{"formula": "gaseous Ni(OH)(acac)", "case": "name: (acetylacetonato)(hydroxo)nickel", "xc": "ωB97M-V//ωB97X-D3(BJ)", "remark": "a ground state's spin is unsure; spin-contaminated", "energy of the relaxed cation relative to the cation at the neutral geometry [eV]": -0.37}
{"formula": "the reaction Al(C2H5)F2* → AlF2* + C2H5* on Al/Ni-terminated NiAl(110)", "xc": "optB88-vdW//rev-vdW-DF2", "remark": "the same calculation in rev-vdW-DF2 missed its lab check", "transition-state energy relative to the adsorbed reactant [eV]": 0.84, "transition-state energy referenced to the vapour-phase reactant [eV]": -1.06}